Simulation summary

ordered RuGe0.25Si0.75 (R3), external pressure of 4 GPa by BEEF-vdW -> calculated direct gap E_g,dir 0.298 eV